Relaxed structures from a DFT study of Sn on Si's site at the Si core of the Frank partial of vacancy type in SiC (P63mc)

They can include metastable forms and reference structures, such as a clean host or a free molecule. Learned potentials proposed many of the starting structures, and made any amorphous part.

The defect in the perfect supercell (C384Si383Sn), relaxed in r2SCAN:
768
Lattice="15.992 -20.1532 0 15.992 20.1532 0 0 0 12.3107" pbc="T T T"
C 17.77 -15.728 -0.001
C 10.661 -13.227 0
C 15.992 -13.221 -0.001
C 21.324 -13.223 -0.001
Si 14.214 -12.592 0
Si 19.547 -12.593 -0.001
C 8.885 -10.703 0
C 14.215 -10.699 0
C 19.546 -10.699 0
Si 10.662 -10.077 0
Si 15.992 -10.075 0
Si 21.323 -10.076 0
C 10.663 -8.189 0
C 15.992 -8.187 0
C 21.322 -8.188 0
Si 7.113 -7.562 -0.001
Si 12.44 -7.558 0
Si 17.769 -7.557 0
Si 23.099 -7.558 0
C 12.442 -5.663 0
C 17.769 -5.662 0
C 23.098 -5.664 0
Si 10.666 -5.04 -0.001
Si 15.993 -5.039 0
Si 21.321 -5.039 0
Si 26.65 -5.041 0
C 10.668 -3.151 -0.001
C 15.993 -3.151 0
C 21.32 -3.151 0
C 26.647 -3.151 -0.001
Si 14.217 -2.52 0
Si 19.545 -2.52 0
Si 24.872 -2.52 0
C 3.557 -0.625 0.003
C 8.888 -0.625 0
C 14.216 -0.625 0
C 19.545 -0.625 0
C 24.874 -0.625 0
Si 5.336 0.001 0
Si 10.664 -0.002 0
Si 15.993 -0.001 0
Si 21.322 -0.001 0
Si 26.651 -0.001 0
C 5.334 1.891 0
C 10.663 1.887 0
C 15.992 1.887 0
C 21.322 1.887 0
C 26.653 1.888 0
Si 7.111 2.52 -0.001
Si 12.439 2.518 0
Si 17.769 2.518 0
Si 23.099 2.518 0
Si 28.429 2.52 0
C 7.109 4.415 0
C 12.439 4.412 0
C 17.769 4.412 0
C 23.099 4.413 0
C 28.43 4.416 0
Si 10.662 5.036 0
Si 15.992 5.035 0
Si 21.323 5.036 0
Si 26.653 5.038 0
C 10.661 6.924 0
C 15.992 6.923 0
C 21.323 6.924 0
Si 8.884 7.556 0
Si 14.215 7.554 0
Si 19.546 7.555 0
Si 24.877 7.556 0
C 14.214 9.448 0
C 19.547 9.449 0
C 8.883 9.451 0
Si 10.66 10.073 0
Si 15.992 10.072 0
C 10.659 11.962 0
Si 12.436 12.591 -0.001
Si 17.77 12.591 -0.001
C 12.435 14.487 -0.001
C 17.769 14.488 0.001
Si 15.1 -17.619 1.539
C 15.102 -15.728 1.539
Si 13.325 -15.111 1.539
Si 18.66 -15.108 1.539
C 13.326 -13.223 1.539
C 18.658 -13.221 1.539
Si 11.549 -12.594 1.539
Si 16.881 -12.592 1.539
C 11.55 -10.7 1.539
C 16.881 -10.698 1.539
C 22.211 -10.7 1.539
Si 7.997 -10.08 1.539
Si 13.327 -10.076 1.539
Si 18.657 -10.075 1.539
C 7.999 -8.192 1.539
C 13.328 -8.188 1.539
C 18.657 -8.188 1.539
C 23.987 -8.189 1.539
Si 9.776 -7.559 1.539
Si 15.104 -7.557 1.539
Si 20.434 -7.557 1.539
Si 25.763 -7.559 1.539
C 9.779 -5.665 1.539
C 15.105 -5.663 1.539
C 20.433 -5.663 1.539
C 25.763 -5.664 1.539
Si 8.004 -5.042 1.539
Si 13.329 -5.039 1.539
Si 18.657 -5.039 1.539
Si 23.986 -5.04 1.539
C 2.858 -3.22 1.539
C 8.009 -3.153 1.539
C 13.33 -3.151 1.539
C 18.657 -3.151 1.539
C 23.984 -3.151 1.539
C 29.317 -3.15 1.539
Si 6.236 -2.522 1.539
Si 11.554 -2.52 1.539
Si 16.881 -2.52 1.539
Si 22.208 -2.52 1.539
Si 27.537 -2.52 1.539
C 6.224 -0.626 1.539
C 11.552 -0.625 1.539
C 16.881 -0.625 1.539
C 22.21 -0.625 1.539
C 27.54 -0.625 1.539
C 0.889 -0.422 1.539
Si 2.686 0.049 1.539
Si 8 -0.001 1.539
Si 13.328 -0.002 1.539
Si 18.657 -0.001 1.539
Si 23.986 -0.001 1.539
Si 29.318 -0.002 1.539
C 2.683 1.925 1.539
C 7.998 1.888 1.539
C 13.328 1.887 1.539
C 18.657 1.887 1.539
C 23.987 1.887 1.539
C 29.319 1.889 1.539
Si 4.454 2.537 1.539
Si 9.775 2.518 1.539
Si 15.104 2.518 1.539
Si 20.434 2.518 1.539
Si 25.764 2.519 1.539
C 4.449 4.426 1.539
C 9.774 4.413 1.539
C 15.104 4.412 1.539
C 20.434 4.412 1.539
C 25.765 4.414 1.539
Si 7.997 5.038 1.539
Si 13.327 5.035 1.539
Si 18.657 5.036 1.539
Si 23.988 5.037 1.539
C 7.996 6.926 1.539
C 13.326 6.924 1.539
C 18.658 6.924 1.539
C 23.988 6.925 1.539
Si 6.22 7.559 1.539
Si 11.55 7.555 1.539
Si 16.881 7.555 1.539
Si 22.212 7.555 1.539
C 11.549 9.45 1.539
C 16.881 9.449 1.539
C 22.213 9.448 1.539
Si 7.995 10.075 1.539
Si 13.326 10.072 1.539
Si 18.659 10.072 1.539
C 13.325 11.961 1.539
C 18.661 11.961 1.539
Si 15.102 12.59 1.539
Si 20.448 12.579 1.539
C 15.102 14.487 1.539
C 20.463 14.461 1.539
Si 13.324 15.112 1.539
Si 18.695 15.079 1.539
Sn 16.882 17.637 1.539
Si 15.982 -20.104 3.094
C 15.983 -18.228 3.092
Si 17.77 -17.619 3.08
C 17.77 -15.728 3.079
Si 15.991 -15.108 3.08
C 10.661 -13.227 3.078
C 15.992 -13.221 3.078
C 21.324 -13.223 3.079
Si 14.214 -12.592 3.078
Si 19.547 -12.593 3.078
C 8.885 -10.703 3.078
C 14.215 -10.699 3.078
C 19.546 -10.699 3.078
Si 10.662 -10.077 3.078
Si 15.992 -10.075 3.078
Si 21.323 -10.076 3.078
C 10.663 -8.189 3.078
C 15.992 -8.187 3.078
C 21.322 -8.188 3.078
Si 7.113 -7.562 3.079
Si 12.44 -7.558 3.078
Si 17.769 -7.557 3.078
Si 23.098 -7.558 3.078
C 7.119 -5.668 3.08
C 12.442 -5.663 3.078
C 17.769 -5.663 3.078
C 23.098 -5.664 3.077
Si 5.345 -5.046 3.08
Si 10.666 -5.04 3.078
Si 15.993 -5.039 3.078
Si 21.321 -5.039 3.078
Si 26.65 -5.041 3.078
C 5.37 -3.155 3.092
C 10.668 -3.151 3.078
C 15.993 -3.151 3.078
C 21.32 -3.151 3.077
C 26.647 -3.151 3.078
Si 3.605 -2.526 3.09
Si 8.893 -2.521 3.079
Si 14.217 -2.52 3.078
Si 19.545 -2.52 3.078
Si 24.872 -2.52 3.077
C 3.557 -0.625 3.074
C 8.888 -0.625 3.078
C 14.216 -0.625 3.078
C 19.545 -0.625 3.078
C 24.874 -0.625 3.078
C 30.208 -0.625 3.08
Si 5.336 0.001 3.078
Si 10.664 -0.002 3.078
Si 15.993 -0.001 3.078
Si 21.322 -0.001 3.078
Si 26.651 -0.001 3.078
C 5.334 1.891 3.078
C 10.663 1.887 3.078
C 15.992 1.887 3.078
C 21.322 1.887 3.078
C 26.653 1.888 3.078
Si 7.111 2.52 3.079
Si 12.439 2.518 3.078
Si 17.769 2.518 3.078
Si 23.099 2.518 3.078
Si 28.429 2.52 3.078
C 7.109 4.415 3.078
C 12.439 4.412 3.078
C 17.769 4.412 3.078
C 23.099 4.413 3.078
C 28.43 4.416 3.078
Si 5.334 5.043 3.079
Si 10.662 5.036 3.078
Si 15.992 5.035 3.078
Si 21.323 5.036 3.078
Si 26.653 5.038 3.078
C 10.661 6.924 3.077
C 15.992 6.924 3.078
C 21.323 6.924 3.078
Si 8.884 7.556 3.078
Si 14.215 7.554 3.078
Si 19.546 7.555 3.078
Si 24.877 7.556 3.078
C 14.214 9.448 3.078
C 19.547 9.449 3.078
C 8.883 9.451 3.078
Si 10.66 10.073 3.078
Si 15.992 10.072 3.078
Si 21.325 10.07 3.079
C 10.659 11.962 3.078
C 15.991 11.96 3.08
C 21.328 11.956 3.081
Si 12.436 12.591 3.078
Si 17.77 12.591 3.078
C 12.435 14.487 3.079
C 17.769 14.488 3.077
Si 15.973 15.078 3.107
Si 14.178 17.626 3.111
C 15.895 16.933 3.239
Si 15.097 -17.616 4.625
C 15.1 -15.726 4.621
Si 13.324 -15.11 4.618
Si 18.658 -15.11 4.618
C 13.325 -13.223 4.617
C 18.658 -13.223 4.617
Si 11.549 -12.594 4.617
Si 16.881 -12.592 4.617
C 11.55 -10.7 4.617
C 16.881 -10.698 4.617
C 22.211 -10.7 4.617
Si 7.997 -10.079 4.617
Si 13.327 -10.076 4.617
Si 18.657 -10.076 4.617
C 7.999 -8.191 4.618
C 13.328 -8.188 4.617
C 18.657 -8.188 4.617
C 23.986 -8.19 4.617
Si 9.776 -7.559 4.617
Si 15.104 -7.557 4.617
Si 20.434 -7.557 4.616
Si 25.763 -7.56 4.617
C 9.779 -5.665 4.618
C 15.105 -5.663 4.617
C 20.433 -5.663 4.616
C 25.761 -5.665 4.616
Si 8.004 -5.041 4.619
Si 13.329 -5.039 4.617
Si 18.657 -5.039 4.616
Si 23.985 -5.04 4.616
C 8.012 -3.152 4.622
C 13.33 -3.151 4.617
C 18.657 -3.151 4.616
C 23.983 -3.151 4.616
C 29.284 -3.156 4.637
C 2.665 -3.149 4.614
Si 6.24 -2.521 4.625
Si 11.554 -2.52 4.617
Si 16.881 -2.52 4.616
Si 22.208 -2.52 4.616
Si 27.522 -2.521 4.626
C 0.885 -0.625 4.615
C 6.224 -0.625 4.618
C 11.552 -0.625 4.617
C 16.881 -0.625 4.616
C 22.209 -0.625 4.616
C 27.537 -0.625 4.618
Si 2.665 -0.002 4.615
Si 8 -0.001 4.617
Si 13.328 -0.002 4.617
Si 18.657 -0.001 4.616
Si 23.986 -0.001 4.616
Si 29.315 0.001 4.619
C 2.665 1.889 4.615
C 7.999 1.888 4.617
C 13.328 1.887 4.617
C 18.657 1.887 4.616
C 23.987 1.887 4.616
C 29.316 1.891 4.619
Si 4.443 2.52 4.616
Si 9.775 2.518 4.617
Si 15.104 2.518 4.617
Si 20.434 2.518 4.616
Si 25.764 2.519 4.616
C 4.443 4.416 4.616
C 9.774 4.413 4.617
C 15.104 4.412 4.616
C 20.434 4.412 4.617
C 25.764 4.413 4.617
Si 7.997 5.037 4.617
Si 13.327 5.035 4.617
Si 18.658 5.035 4.617
Si 23.988 5.037 4.617
C 7.996 6.926 4.617
C 13.326 6.923 4.616
C 18.658 6.924 4.617
C 23.988 6.925 4.617
Si 6.22 7.559 4.617
Si 11.549 7.554 4.617
Si 16.881 7.554 4.616
Si 22.212 7.555 4.617
C 11.547 9.447 4.617
C 16.881 9.448 4.616
C 22.213 9.448 4.618
Si 7.995 10.075 4.617
Si 13.324 10.069 4.617
Si 18.658 10.072 4.617
C 13.32 11.954 4.618
C 18.658 11.961 4.617
Si 15.097 12.578 4.625
Si 20.436 12.592 4.616
C 15.088 14.46 4.636
C 20.437 14.488 4.616
Si 13.316 15.106 4.624
Si 18.658 15.113 4.616
Si 16.867 17.627 4.658
Si 15.989 -20.152 6.156
C 15.99 -18.261 6.156
Si 17.768 -17.632 6.155
C 17.768 -15.737 6.155
Si 15.992 -15.109 6.157
C 10.661 -13.227 6.155
C 15.993 -13.222 6.156
C 21.323 -13.226 6.155
Si 14.215 -12.593 6.156
Si 19.546 -12.594 6.156
C 8.886 -10.702 6.156
C 14.216 -10.699 6.155
C 19.546 -10.7 6.156
Si 10.662 -10.077 6.156
Si 15.992 -10.075 6.155
Si 21.322 -10.077 6.155
C 10.664 -8.189 6.156
C 15.993 -8.187 6.155
C 21.321 -8.188 6.155
Si 7.109 -7.559 6.155
Si 12.44 -7.558 6.156
Si 17.769 -7.557 6.155
Si 23.098 -7.558 6.155
C 7.111 -5.664 6.155
C 12.442 -5.663 6.156
C 17.769 -5.662 6.155
C 23.096 -5.664 6.155
Si 5.333 -5.04 6.155
Si 10.666 -5.04 6.156
Si 15.993 -5.039 6.155
Si 21.32 -5.039 6.155
Si 26.645 -5.042 6.157
C 5.336 -3.151 6.156
C 10.669 -3.151 6.157
C 15.994 -3.15 6.155
C 21.319 -3.151 6.155
C 26.637 -3.153 6.16
Si 3.557 -2.52 6.155
Si 8.894 -2.52 6.158
Si 14.218 -2.52 6.155
Si 19.544 -2.52 6.155
Si 24.866 -2.52 6.158
C 3.555 -0.624 6.155
C 8.888 -0.625 6.156
C 14.217 -0.625 6.155
C 19.545 -0.625 6.155
C 24.872 -0.625 6.156
C 30.204 -0.626 6.156
Si 5.333 -0.001 6.155
Si 10.664 -0.001 6.156
Si 15.993 -0.001 6.155
Si 21.321 -0.001 6.155
Si 26.649 -0.001 6.156
C 5.331 1.888 6.155
C 10.663 1.887 6.156
C 15.993 1.887 6.155
C 21.322 1.887 6.155
C 26.651 1.888 6.156
Si 7.109 2.519 6.155
Si 12.44 2.518 6.155
Si 17.769 2.518 6.155
Si 23.099 2.518 6.155
Si 28.427 2.521 6.156
C 7.108 4.413 6.155
C 12.439 4.412 6.155
C 17.769 4.412 6.155
C 23.099 4.413 6.155
C 28.428 4.415 6.156
Si 5.331 5.038 6.155
Si 10.662 5.036 6.156
Si 15.992 5.035 6.155
Si 21.323 5.036 6.155
Si 26.652 5.038 6.156
C 10.661 6.924 6.155
C 15.992 6.923 6.155
C 21.323 6.924 6.156
Si 8.884 7.556 6.155
Si 14.215 7.553 6.155
Si 19.546 7.555 6.155
Si 24.877 7.557 6.156
C 14.215 9.447 6.155
C 19.547 9.45 6.155
C 8.883 9.45 6.156
Si 10.659 10.072 6.155
Si 15.993 10.068 6.157
Si 21.324 10.074 6.155
C 10.657 11.96 6.156
C 15.993 11.953 6.159
C 21.324 11.963 6.156
Si 12.433 12.589 6.157
Si 17.768 12.591 6.155
C 12.428 14.483 6.159
C 17.767 14.488 6.155
Si 15.986 15.106 6.161
C 15.984 16.997 6.18
Si 14.205 17.63 6.162
Si 15.102 -17.631 7.694
C 15.103 -15.736 7.694
Si 13.325 -15.114 7.694
Si 18.657 -15.114 7.694
C 13.327 -13.225 7.694
C 18.658 -13.225 7.694
Si 11.55 -12.595 7.694
Si 16.882 -12.592 7.694
C 11.551 -10.701 7.694
C 16.881 -10.698 7.694
C 22.21 -10.701 7.694
Si 7.997 -10.079 7.694
Si 13.327 -10.076 7.694
Si 18.658 -10.075 7.694
C 7.998 -8.19 7.694
C 13.328 -8.188 7.694
C 18.657 -8.188 7.694
C 23.985 -8.19 7.694
Si 9.775 -7.558 7.694
Si 15.105 -7.557 7.694
Si 20.434 -7.557 7.694
Si 25.761 -7.561 7.694
C 9.776 -5.663 7.694
C 15.106 -5.663 7.694
C 20.433 -5.663 7.694
C 25.757 -5.666 7.694
Si 7.999 -5.04 7.694
Si 13.33 -5.039 7.694
Si 18.657 -5.039 7.694
Si 23.982 -5.04 7.694
C 2.666 -3.151 7.694
C 8.001 -3.151 7.694
C 13.332 -3.151 7.694
C 18.657 -3.15 7.694
C 23.977 -3.152 7.694
C 29.306 -3.155 7.694
Si 6.223 -2.52 7.694
Si 11.556 -2.52 7.694
Si 16.881 -2.52 7.694
Si 22.205 -2.52 7.694
Si 27.531 -2.522 7.694
C 0.888 -0.624 7.694
C 6.221 -0.625 7.694
C 11.553 -0.625 7.694
C 16.881 -0.625 7.694
C 22.208 -0.625 7.694
C 27.538 -0.626 7.694
Si 2.666 0 7.694
Si 7.999 -0.001 7.694
Si 13.329 -0.001 7.694
Si 18.657 -0.001 7.694
Si 23.985 -0.001 7.694
Si 29.315 -0.001 7.694
C 2.665 1.889 7.694
C 7.997 1.887 7.694
C 13.328 1.887 7.694
C 18.657 1.887 7.694
C 23.986 1.888 7.694
C 29.316 1.889 7.694
Si 4.442 2.519 7.694
Si 9.774 2.518 7.694
Si 15.104 2.518 7.694
Si 20.434 2.518 7.694
Si 25.762 2.519 7.694
C 4.442 4.414 7.694
C 9.773 4.412 7.694
C 15.104 4.412 7.694
C 20.434 4.412 7.694
C 25.764 4.414 7.694
Si 7.996 5.037 7.694
Si 13.327 5.035 7.694
Si 18.658 5.035 7.694
Si 23.987 5.037 7.694
C 7.996 6.925 7.694
C 13.326 6.923 7.694
C 18.658 6.923 7.694
C 23.988 6.925 7.694
Si 6.219 7.557 7.694
Si 11.549 7.554 7.694
Si 16.881 7.552 7.694
Si 22.211 7.556 7.694
C 11.548 9.448 7.694
C 16.882 9.445 7.694
C 22.212 9.45 7.694
Si 7.995 10.074 7.694
Si 13.326 10.07 7.694
Si 18.658 10.073 7.694
C 13.324 11.958 7.694
C 18.658 11.962 7.694
Si 15.101 12.586 7.694
Si 20.435 12.594 7.694
C 15.097 14.48 7.694
C 20.435 14.489 7.694
Si 13.319 15.108 7.694
Si 18.657 15.113 7.694
Si 16.877 17.631 7.694
Si 15.989 -20.152 9.232
C 15.99 -18.261 9.232
Si 17.768 -17.632 9.233
C 17.768 -15.737 9.233
Si 15.992 -15.109 9.231
C 10.661 -13.227 9.233
C 15.993 -13.222 9.232
C 21.323 -13.226 9.233
Si 14.215 -12.593 9.233
Si 19.546 -12.594 9.232
C 8.886 -10.702 9.232
C 14.216 -10.699 9.233
C 19.546 -10.7 9.233
Si 10.662 -10.077 9.233
Si 15.992 -10.075 9.233
Si 21.322 -10.077 9.233
C 10.664 -8.189 9.232
C 15.993 -8.187 9.233
C 21.321 -8.188 9.233
Si 7.109 -7.559 9.233
Si 12.44 -7.558 9.233
Si 17.769 -7.557 9.233
Si 23.098 -7.558 9.233
C 7.111 -5.664 9.233
C 12.442 -5.663 9.232
C 17.769 -5.662 9.233
C 23.096 -5.664 9.234
Si 5.333 -5.04 9.233
Si 10.666 -5.04 9.232
Si 15.993 -5.039 9.233
Si 21.32 -5.039 9.233
Si 26.645 -5.042 9.231
C 5.336 -3.151 9.232
C 10.669 -3.151 9.231
C 15.994 -3.15 9.233
C 21.319 -3.151 9.234
C 26.637 -3.153 9.228
Si 3.557 -2.52 9.233
Si 8.894 -2.52 9.23
Si 14.218 -2.52 9.233
Si 19.544 -2.52 9.233
Si 24.866 -2.52 9.231
C 3.555 -0.624 9.233
C 8.888 -0.625 9.232
C 14.217 -0.625 9.233
C 19.545 -0.625 9.233
C 24.872 -0.625 9.232
C 30.204 -0.626 9.232
Si 5.333 -0.001 9.233
Si 10.664 -0.001 9.233
Si 15.993 -0.001 9.233
Si 21.321 -0.001 9.233
Si 26.649 -0.001 9.232
C 5.331 1.888 9.233
C 10.663 1.887 9.233
C 15.993 1.887 9.233
C 21.322 1.887 9.233
C 26.651 1.888 9.232
Si 7.109 2.519 9.233
Si 12.44 2.518 9.233
Si 17.769 2.518 9.233
Si 23.099 2.518 9.233
Si 28.427 2.521 9.232
C 7.108 4.413 9.233
C 12.439 4.412 9.233
C 17.769 4.412 9.233
C 23.099 4.413 9.233
C 28.428 4.415 9.232
Si 5.331 5.038 9.233
Si 10.662 5.036 9.233
Si 15.992 5.035 9.233
Si 21.323 5.036 9.233
Si 26.652 5.038 9.233
C 10.661 6.924 9.233
C 15.992 6.923 9.233
C 21.323 6.924 9.233
Si 8.884 7.556 9.233
Si 14.215 7.553 9.233
Si 19.546 7.555 9.233
Si 24.877 7.557 9.233
C 14.215 9.447 9.233
C 19.547 9.45 9.233
C 8.883 9.45 9.233
Si 10.659 10.072 9.233
Si 15.993 10.068 9.231
Si 21.324 10.074 9.233
C 10.657 11.961 9.233
C 15.993 11.953 9.23
C 21.324 11.963 9.233
Si 12.433 12.589 9.232
Si 17.768 12.591 9.233
C 12.428 14.483 9.229
C 17.767 14.488 9.233
Si 15.986 15.106 9.227
C 15.984 16.997 9.208
Si 14.205 17.63 9.226
Si 16.867 17.627 10.73
Si 15.097 -17.616 10.763
C 15.1 -15.726 10.767
Si 13.324 -15.11 10.77
Si 18.658 -15.11 10.771
C 13.325 -13.223 10.772
C 18.658 -13.223 10.771
Si 11.549 -12.594 10.772
Si 16.881 -12.592 10.771
C 11.55 -10.7 10.772
C 16.881 -10.698 10.772
C 22.211 -10.7 10.771
Si 7.997 -10.079 10.771
Si 13.327 -10.076 10.772
Si 18.657 -10.076 10.772
C 7.999 -8.191 10.77
C 13.328 -8.188 10.772
C 18.657 -8.188 10.772
C 23.986 -8.19 10.772
Si 9.776 -7.559 10.771
Si 15.104 -7.557 10.772
Si 20.434 -7.557 10.772
Si 25.763 -7.56 10.772
C 9.779 -5.665 10.771
C 15.105 -5.663 10.772
C 20.433 -5.663 10.772
C 25.761 -5.665 10.772
Si 8.004 -5.041 10.77
Si 13.329 -5.039 10.772
Si 18.657 -5.039 10.772
Si 23.985 -5.04 10.772
C 8.012 -3.152 10.766
C 13.33 -3.151 10.772
C 18.657 -3.151 10.772
C 23.983 -3.151 10.772
C 29.284 -3.156 10.751
C 2.666 -3.149 10.775
Si 6.24 -2.521 10.764
Si 11.554 -2.52 10.771
Si 16.881 -2.52 10.772
Si 22.208 -2.52 10.772
Si 27.522 -2.521 10.762
C 0.885 -0.625 10.773
C 6.224 -0.625 10.771
C 11.552 -0.625 10.772
C 16.881 -0.625 10.772
C 22.209 -0.625 10.772
C 27.537 -0.625 10.77
Si 2.666 -0.002 10.773
Si 8 -0.001 10.771
Si 13.328 -0.002 10.772
Si 18.657 -0.001 10.772
Si 23.986 -0.001 10.772
Si 29.315 0.001 10.769
C 2.665 1.889 10.773
C 7.999 1.888 10.771
C 13.328 1.887 10.772
C 18.657 1.887 10.772
C 23.987 1.887 10.772
C 29.316 1.891 10.77
Si 4.443 2.52 10.772
Si 9.775 2.518 10.771
Si 15.104 2.518 10.772
Si 20.434 2.518 10.772
Si 25.764 2.519 10.772
C 4.443 4.416 10.772
C 9.774 4.413 10.772
C 15.104 4.412 10.772
C 20.434 4.412 10.772
C 25.764 4.413 10.772
Si 7.997 5.037 10.771
Si 13.327 5.035 10.772
Si 18.658 5.035 10.772
Si 23.988 5.037 10.772
C 7.996 6.926 10.772
C 13.326 6.923 10.772
C 18.658 6.924 10.772
C 23.988 6.925 10.772
Si 6.22 7.559 10.771
Si 11.549 7.554 10.772
Si 16.881 7.554 10.772
Si 22.212 7.555 10.771
C 11.547 9.447 10.772
C 16.881 9.448 10.772
C 22.213 9.448 10.77
Si 7.995 10.075 10.772
Si 13.324 10.069 10.771
Si 18.658 10.072 10.772
C 13.32 11.954 10.771
C 18.658 11.961 10.771
Si 15.097 12.578 10.763
Si 20.436 12.592 10.772
C 15.088 14.46 10.752
C 20.437 14.488 10.773
Si 13.316 15.106 10.764
Si 18.658 15.113 10.772
C 15.895 16.933 12.15
Si 15.982 -20.104 12.294
C 15.983 -18.228 12.297
Si 17.77 -17.619 12.308
Si 15.991 -15.108 12.309
C 7.119 -5.668 12.308
Si 5.345 -5.046 12.308
C 5.37 -3.155 12.296
Si 3.605 -2.526 12.298
Si 8.893 -2.521 12.309
C 30.208 -0.625 12.308
Si 5.334 5.043 12.309
Si 21.325 10.07 12.309
C 15.991 11.96 12.309
C 21.328 11.956 12.307
Si 15.973 15.078 12.281
Si 14.178 17.627 12.277
